Computed values

Formula  Case  Method  d_avg(Zr–O) [Å]  d_avg(Zr–N) [Å]  Shortest intermolecular d(O···H) [Å]  Shortest intermolecular H···H distance [Å]  Shortest intermolecular d(C···H) [Å]
solid Zr(C7H14NO)4 (C7H14NO has SMILES CC(C)N=C([O-])C(C)C)  molecular crystal, sp. gr. P-1, Z(primitive) = 4  rev-vdW-DF2  2.221  2.305  2.30  2.11  2.76